Computed values

At the r²SCAN level, La2Pd4Sn3Ge (C222, no. 21) shows an electronic DOS in a window of about ±0.4 eV centered on the Fermi energy of 0.533 states/eV per atom. At the OFR2 level, the point defect Al_Ge in Cr3Ge (Pm-3n, no. 223) (1 in 8) shows an electronic DOS in a window of about ±0.4 eV centered on the Fermi energy of 0.743 states/eV per atom.